compound; symmetry; case; functional; volume per atom [Å³/atom]
trigonal Li₆CdIn₅ intermetallic; P3m1, No. 156; -2.4% biaxial strain parallel to (0001); MACE-MPA-0 (machine-learned potential); 19.1
monoclinic CsBa intermetallic; C2/m, No. 12; [010] axis strained uniaxially by +1%; GGA-PBEsol; 76.9
monoclinic Zn₂GeSiN₄; Pc, No. 7; [001] axis strained uniaxially by -1.2%; GGA-PBEsol; 10.7
trigonal Cd₅ZnS₅Se; P3m1, No. 156; -; Stillinger-Weber (force field); 24.4